SCAN run on cubic Sr2NiWO6 (Fm-3m) finished: magnetic moment = 0.20 Bohr magnetons per atom